DFT results

According to RPBE//rev-vdW-DF2, the reaction Cu(CH3NC(CH3)NCH2)* → Cu* + CH3NC(CH3)NCH2* on Al-terminated θ-CuAl2(001) (remark: no saddle, as the path falls straight to the products) has an energy of the proposed path's top above the adsorbed reactant of 0.46 eV. According to transition-state theory on rev-vdW-DF2//r2SCAN+rVV10, the reaction O-H* + Hf(NMe2)4 → O-Hf(NMe2)3* + HNMe2 (Hf(NMe2)4 = tetrakis(dimethylamido)hafnium) at a full inhibitor layer of ethanol (bound by EtOH + OH* → C2H5O* + H2O; 4.7 per nm²), less one molecule per cell, on amorphous Ta2O5 with 4.7 OH/nm² (surface cell area 1.27 nm², p = 10 Pa) (remark: not checked against measurements; an upper limit; one patch of a glass that a learned potential made; the slab has a lower form; with estimated vibrations) has a log10 of the reaction probability per collision (250 °C) of 0.0. At the RPBE//rev-vdW-DF2 level, dissociation of adsorbed AlH3F into AlH2F* and H* on Al-terminated Al3Ta(110) (remark: this method puts whole depositions too far uphill) shows a reaction energy (each species adsorbed separately) of 0.04 eV. According to r2SCAN+rVV10, an O vacancy near the interface of amorphous HfO2 on amorphous SiO2 (model 2) (1.2 Å into the amorphous SiO2 from interface 1, total charge 0, reaction: Si-Si + a free H atom → Si• + H-Si, or a bridge of H) (remark: one path at one site in one model; not checked against measurements) has a forward barrier of 0.05 eV, a reverse barrier of 0.71 eV and a reaction energy (final less initial state) of -0.66 eV. At the r2SCAN ΔSCF level, an O atom (of a hydroxyl; neighbours Zn at 2.05 Å (which has 4 O), Ga at 2.06 Å (5 O), In at 2.59 Å (6 O); H at 0.976 Å; 0.98 Å from the defect) at interstitial H (charge +1; as a hydroxyl; nearest metals Ga at 2.4 Å, Zn at 2.5 Å, Zn at 2.6 Å, In at 2.9 Å and Zn at 2.9 Å) in melt-quenched amorphous InGaZnO4 (quench rate 270 K/ps) (remark: a learned potential made the glass; includes a lasting rearrangement of the glass; without the cell's charged background, about 0.2 eV higher per unit of positive charge) shows a core-level O 1s binding-energy shift (relative to its element's mean in the defect-free film) of 1.75 eV. According to detailed balance with unit sticking on optB88-vdW//rev-vdW-DF2, SiCl2 adsorbed on Ni(111) (remark: the same calculation in rev-vdW-DF2 missed its lab check on binding energies) has a log10 of the desorption rate constant in s⁻¹ (200 °C) of -12.4, a log10 of the desorption rate constant in s⁻¹ (300 °C) of -7.4 and a log10 of the desorption rate constant in s⁻¹ (400 °C) of -3.9. At the DFT (PBEsol) level, ZrO2 + 6.25 at.% Si (cation basis), orthorhombic Pbca, antipolar (epitaxially strained to the (001) plane of the polar phase at -3% biaxial strain, in its own lowest-energy orientation, single Zr30Si2O64 SQS) (remark: not checked against measurements) shows an energy relative to the polar Pca21 film of -22.0 meV per formula unit. At the LC-ωPBE-D3(BJ)/SMD//B3LYP-D4 with no outer waters and a literature proton hydration energy level, the aqueous equilibrium [As(OH)3] + Cl⁻ + H⁺ ⇌ [AsCl(OH)2] + H2O (remark: not checked against measurements, and ωB97M-V/SMD's mean absolute error on binding constants is 8.1 log units) shows a log10 of the equilibrium constant at 25 °C of 4.6. According to optB88-vdW//rev-vdW-DF2, Al(iPr-amd)I adsorbed on Al/Co-terminated CoAl(110) (iPr-amd: N,N'-diisopropylacetamidinate) (remark: the same calculation in rev-vdW-DF2 missed its lab check; a bond is so stretched that an adsorbate may be little more than its pieces; some starts fell apart, so it may be short-lived) has a formation energy (against Al(s), CH4(g), NH3(g), HI(g) and H2(g)) of 1.23 eV. According to RPBE//rev-vdW-DF2, Si3H8* → SiH3SiHSiH3* + H* on Si-terminated CoSi2(111) with 16.1 Si/nm² preadsorbed (surface cell area 1.12 nm²) has a reverse activation barrier from the separately adsorbed products of 1.53 eV and an energy of the transition state relative to the gas-phase reactant of 0.94 eV. At the HSE06 hybrid DFT level, the Si vacancy in β-Si3N4 (defect charge of -4) (remark: its small supercell probably lowers the symmetry; a lower structure may have been missed; this charge state may not be the stable one) shows a distance from the vacant site to N (the nearest N) of 1.84 Å, a distance from the vacant site to N (the 2nd nearest N) of 1.88 Å and a distance from the vacant site to N (the 3rd to 4th nearest N) of 1.93 Å. At the r2SCAN+rVV10 level, the reaction HfCpCl3 → Hf(C5H5)Cl2* + Cl* (HfCpCl3 = trichloro(cyclopentadienyl)hafnium) at a full inhibitor layer of bis(dimethylamino)dimethylsilane (bound by SiMe2(NMe2)2 → SiC6H17N2* + ½ H2; 1.9 per nm²) on bare Ru(0001) surface (1.57 nm² supercell) (remark: not checked against measurements; the inhibitors move aside, over an unknown barrier) shows a reaction energy (from the separated reactants to the adsorbed products) of -1.23 eV. According to r2SCAN+rVV10, a rutile TiO2/SnO2 (001) superlattice (repeating sequence of 1 then 1 cation planes, unstressed cell) (remark: not checked against measurements) has an energy relative to 0.5 rutile TiO2 + 0.5 rutile SnO2 of 53.4 meV per formula unit. At the r2SCAN+rVV10 level, EtCOOH adsorbed on bare Rh(111) (1.01 intact molecules per nm²) shows a deformation energy of the surface of 0.05 eV, a deformation energy of the adsorbate of 0.13 eV, an interaction energy of the deformed adsorbate and surface of -1.25 eV and a nonlocal dispersion term of the adsorption energy of -0.34 eV. At the RPBE on r2SCAN geometries level, an extra W atom in amorphous Hf41Si11N48 (relaxed from the largest voids, mean over sites) (remark: not checked against measurements; a learned potential made the glass) shows a solution energy (against bulk W) of 2.03 eV. According to binary-encounter-Bethe (BEB) theory on Hartree-Fock orbitals with an ωB97M-V threshold, gaseous RuCp(allyl) (name: (allyl)(cyclopentadienyl)ruthenium) (remark: not checked against measurements; Hartree-Fock's electronic state may differ from DFT's) has an electron-impact ionization rate coefficient (Maxwellian electrons, kT = 2 eV) of 1.4e-15 m³/s, an electron-impact ionization rate coefficient (Maxwellian electrons, kT = 3 eV) of 8e-15 m³/s, an electron-impact ionization rate coefficient (Maxwellian electrons, kT = 5 eV) of 4e-14 m³/s and an electron-impact ionization rate coefficient (Maxwellian electrons, kT = 10 eV) of 1.8e-13 m³/s. At the one-shot HSE06 on r2SCAN+rVV10 orbitals and geometries level, a freestanding HfO2 membrane with (-101) faces and 8 cation layers, derived from the monoclinic P21/c polymorph (H2O adsorbed on both faces, 3 per 35 Å² on each) (remark: the same calculation in r2SCAN+rVV10 missed its lab check) shows a surface energy (mean of both faces, relative to the crystal and free H2O at 0 K) of -0.2 J/m2 and an energy change from the bare film (per H2O taken up, negative if favorable) of -1.196 eV. At the PBE0-D3(BJ)//ωB97X-D3(BJ) level, the gas-phase dissociative ionization e⁻ + CuCl(CNMe) → CuCl + CNMe⁺ + 2 e⁻ (CNMe: methyl isocyanide) (remark: not checked against measurements) shows a thermochemical threshold energy at 0 K of 13.50 eV. At the r2SCAN meta-GGA level, an In atom (with a share of the trapped electrons; neighbours O at 2.07, 2.22, 2.23, 2.36 and 2.42 Å; nearest metal In at 3.01 Å; 2.06 Å from the defect) at an O vacancy (charge 0; the missing O was bonded to 4 In; nearest metals In at 1.7 Å, In at 1.9 Å, In at 2.1 Å, In at 2.6 Å and Zn at 3.2 Å) in amorphous indium gallium zinc oxide with an atomic ratio of In:Ga:Zn = 5:1:3 (remark: a learned potential made the glass; it may ionize in a larger cell) shows a gain of s electrons in the atom's sphere (relative to the same atom without the defect) of 0.06. At the DFT (PBEsol) level, an isolated Ru adatom on W(110) whose top layer contains Ti at a fraction of 1/4 (remark: the same calculation in r2SCAN+rVV10 missed its lab check on metal adatoms; the added element's arrangement is assumed) shows an adsorption energy from the free atom (negative if bound) of -7.680 eV. At the rev-vdW-DF2//r2SCAN+rVV10 level, the reaction O-Hf(C5H5)(NMe2)2* + H2 → O-HfH(C5H5)(NMe2)* + HNMe2 (co-reactant's ligand exchange; following O-H* + HfCp(NMe2)3 → O-Hf(C5H5)(NMe2)2* + HNMe2; the grafted Hf is bonded to one O of the surface) on hydroxylated (101) surface of α-cristobalite SiO2, 4.9 OH nm⁻², all single silanols (1.63 nm² surface cell) (remark: not checked against measurements) shows an adsorption energy before reaction (negative if bound) of -0.04 eV. At the DFT (PBEsol) level, diffusion of tantalum-site manganese via tantalum vacancies in theta-TaN (path: the lowest for long-range travel within one plane) (remark: a rival form or path lies close; a doubtful electronic state; it may have changed its form; not checked against measurements) shows a migration barrier at -2% biaxial strain in the (001) plane of 3.344 eV. According to scalar-relativistic CCSD(T), a free pair of neutral beryllium and silver atoms (vs. Ecm, classical scattering on the repulsive part of V(r), lowest state found) (remark: not checked against measurements) has a momentum-transfer cross section (at 100 eV) of 2.27 Å², a momentum-transfer cross section (at 300 eV) of 1.26 Å², a momentum-transfer cross section (at 1000 eV) of 0.554 Å² and a momentum-transfer cross section (at 3000 eV) of 0.233 Å². At the r2SCAN-D4//ωB97X-D3(BJ) level, the gas-phase dissociative electron attachment e⁻ + RuF(NH2) → Ru(NH2) + F⁻ (remark: not checked against measurements) shows a thermochemical threshold energy at 0 K of 1.88 eV.